Simulation summary

wurtzite gallium nitride, Hg on the Ga site (Hg_Ga), charge +1, spin 1, about Cs symmetry, nucleus: Ga with 4 N at 1.93 to 1.96 Å, 3.92 Å from the atom with the most spin, mean of 2 alike by HSE06 => ⁶⁹Ga quadrupolar coupling constant C_Q -9.47 MHz, η_Q 0.82, site spin magnetisation (Voronoi-cell integration) 0.001 electrons, integrated s spin density inside the atomic PAW sphere -0.002 electrons, d contribution to the site's PAW-sphere spin magnetisation 0.004 electrons
outward migration of sulfur at the Si/Ti-terminated (0001) surface of Ti5Si3, 2.1 S atoms/nm², from its most stable site up to 2.15 Å deep to that on the surface by rev-vdW-DF2 (remark: not checked against measurements) => ZPE-uncorrected overall barrier 2.76 eV, zero-point energy (ZPE) contribution to the activation barrier -0.02 eV, pre-exponential factor at 300 °C 6.8e+12 s⁻¹
wurtzite AlN(0001) capacitor with short-circuited Pt(111) electrodes, 8 cation planes thick, fcc Pt strained to fit the film, abrupt single-domain model, with 1/3 H added for each outermost cation at its top interface by LDA on r2SCAN+rVV10 geometries (remark: not checked against measurements; an electrode reconstructed) => difference in average electron barrier height of the two interfaces (polarization up minus down) 0.00 eV, energy difference between polarization states (up minus down) 0.43 J m⁻²
(101) face of α-cristobalite (SiO2) bearing 4.9 single silanols (≡Si–OH) per square nanometre, reaction O-SiH2(NEt2)* + H2O → O-SiH(NEt2)(OH)* + H2 (co-reactant's ligand exchange; following O-H* + SiH2(NEt2)2 → O-SiH2(NEt2)* + HNEt2; the grafted Si is bonded to one O of the surface), 1.63 nm² cell by transition-state theory on HSE06-D3(BJ)//r2SCAN+rVV10 with a CCSD(T) cluster correction (remark: r2SCAN+rVV10 missed its lab check on barriers; a higher saddle may lie on the way) => decadic logarithm of the rate of passage over the barrier (s⁻¹ per empty site) starting from gas at 1 Torr and 100 °C -13.6, decadic logarithm of the rate of passage over the barrier (s⁻¹ per empty site) starting from gas at 1 Torr and 200 °C -10.6, decadic logarithm of the rate of passage over the barrier (s⁻¹ per empty site) starting from gas at 1 Torr and 300 °C -8.6, decadic logarithm of the rate of passage over the barrier (s⁻¹ per empty site) starting from gas at 1 Torr and 400 °C -7.2, base-10 log of the elementary-step rate constant, in s⁻¹, from the adsorbed initial state at 100 °C -11.5, base-10 log of the elementary-step rate constant, in s⁻¹, from the adsorbed initial state at 200 °C -6.7
tungsten disilicide (WSi2) (I4/mmm), vacancy-mediated Be diffusion, on Si's site, paired with a vacancy of Si by r2SCAN => net Bader charge of the Be atom in the transition state 1.56 e, transition-state beryllium magnetic moment 0 Bohr magnetons, transition-state relaxation volume -2.7 Å3, minimum Be-W distance at the transition state 2.37 Å, minimum Be-Si distance at the transition state 2.47 Å
an N dangling bond (backed by three Ga) near the interface of Al2SiO5 on GaN(0001), 1.0 Å into the GaN from interface 2, the N face, (000-1), of GaN against Al2SiO5, total charge 0, reaction: N-H + H′2 → N-H′ + HH′ by r2SCAN (remark: one path at one site in one model; not checked against measurements) => forward barrier height 2.15 eV, reverse reaction barrier 2.15 eV, energy change of the reaction (products minus reactants) 0.00 eV
bare (0001)-oriented β-Si3N4 surface, surface Si atom (bonded to 3 N, and to Cl of the adsorbate; 0.3 Å below the adsorbate-free surface's top heavy atom; one of 2 alike) beside intact adsorbed SiHCl3, coverage 0.67 per nm² by PBEsol ΔSCF on r2SCAN+rVV10 geometries (remark: its lab check passed, but had no case like this; the surface is metastable, as it has a lower form; at best metastable, as a reacted form is lower) => Si 2p3/2 BE (vs. E_vac of the adsorbate-free surface, one-point calibration to experiment) 106.97 eV, Si 2p3/2 CLS relative to the substrate component 0.24 eV
SiH2Cl2(ads) → SiHCl2(ads) + H(ads) on Si-terminated TaSi2(10-12), N(CH3)2-precovered at 3.9 nm⁻², 1.53 nm² cell by harmonic transition-state theory on rev-vdW-DF2 (remark: this method missed its lab check on clean surfaces' barriers; the layer rearranges into a higher form than its reference, and a lower one may exist; getting through the layer probably has a higher barrier) => log10(reaction probability per collision from the gas) at 300 °C, site blocking by the layer ignored -3.0
wurtzite AlN with Sr on 4.17% of the cation sites and Ti on 4.17% of the cation sites, stress-free, one quasi-random Al44Sr2Ti2N48 cell, lowest unconstrained path found for polarization reversal in 48 formula units by HSE06 on r2SCAN+rVV10 geometries => calculated band gap (at the transition state) 3.60 eV
reaction 2 Ni(iPr-amd)2(g) + 7/2 [AlCl3]2(g) + 13/2 H2(g) → Ni2Al3(s) + 4 Al(iPr-amd)Cl2(g) + 13 HCl(g), iPr-amd: N,N'-diisopropylacetamidinate by RPBE//rev-vdW-DF2 (remark: this method missed its lab check, putting depositions too far uphill) => electronic energy change of the reaction, ΔE 3.20 eV, Δ_rG at 200 °C, p_i = 1 bar for every gas -0.63 eV, Δ_rG at 300 °C, p_i = 1 bar for every gas -1.41 eV, Δ_rG at 400 °C, p_i = 1 bar for every gas -2.19 eV
CH2OH* on Ru(10-15) bearing 2.4 pre-adsorbed N,N′-dimethylacetamidinate (Me-amd) ligands per nm², 1.69 nm² cell, Me-amd: N,N'-dimethylacetamidinate by rev-vdW-DF2 (remark: this method missed its lab check on clean surfaces) => energy of formation from CH4(g), H2O(g) and H2(g) 0.86 eV
hydroxylated monoclinic HfO2 (-111) facet with 2.3 terminal OH and 2.3 μ-OH groups per nm², C atom (bonded to 3 H and C; one of 2 alike) of intact adsorbed acetylacetone (enol), coverage 0.76 per nm² by PBEsol ΔSCF on r2SCAN+rVV10 geometries (remark: not checked against measurements; at best metastable, as a reacted form is lower; a bond of the surface opens) => core-level C 1s binding-energy shift relative to C bonded to 3 H and C in gaseous Hacac, a mean over 2 such atoms -1.39 eV
amorphous Al2O3 film on amorphous InGaZn4O7, O atom (bonded to 3 Al at 1.83 Å; 2.5 Å from the defect's centre; 5.0 Å into the amorphous Al2O3 from the interface) at an O vacancy with added N (charge -1; 5.3 Å into the amorphous Al2O3 from the interface) in a stack by HSE06 ΔSCF (remark: atoms' shifts narrowly missed their lab check; one small model of the interface) => O 1s chemical shift from the average binding energy in the bulk-like region of the amorphous Al2O3 in the absence of the defect -1.58 eV
Ti(OiPr)4 adsorbed on bare GaAs(110), coverage 0.55 per nm², intact by r2SCAN+rVV10 => surface deformation energy 0.53 eV, molecular deformation energy on adsorption 0.81 eV, interaction energy (E_int) of the distorted fragments, adsorbate and surface -3.25 eV, non-local van der Waals contribution to the adsorption energy -0.87 eV
cobalt disilicide (CoSi2) (Fm-3m), solute Cr atoms, rich limits set by the pure elements or spontaneous vacancies, ignoring other compounds by RPBE on r2SCAN geometries (remark: the same calculation in r2SCAN missed its lab check; this route is in doubt) => activation energy for Co-vacancy-mediated diffusion at equilibrium under Co-rich conditions, referenced to the most stable site 6.07 eV, equilibrium E_a for Co-vacancy-assisted diffusion from the ground-state site, Si-rich 3.59 eV
a Ga vacancy near the interface of HfO2 on GaN(0001), 6.1 Å into the GaN from interface 1, the Ga face, (0001), of GaN against HfO2, at a site bonded to 4 N by HSE06 (remark: one site in one model; not converged with the cell's size; this method missed its lab check) => thermodynamic charge transition level ε(-1/-3) referenced to the GaN valence band maximum 1.72 eV, trap depth below the GaN conduction band edge, -1/-3 transition 1.49 eV, thermodynamic transition level ε(-1/-3) relative to the valence band maximum of amorphous HfO2 2.84 eV, CTL (-1/-3) depth below the a-HfO2 CBM 2.71 eV